Simulation summary

* clean m-HfO₂(1̄11), surface Hf atom (bonded to 6 O, and to C of the adsorbate; 0.7 Å below the adsorbate-free surface's top heavy atom) beside the adsorbed product of the step GaEt3 → GaEt2* + Et*, surface concentration Γ = 0.76 nm⁻²: r2SCAN on r2SCAN+rVV10 geometries (remark: the product may have lower forms) initial-state Bader charge of Hf (no core hole) 2.59 e, final-state Bader charge of Hf, including the core-hole charge 2.66 e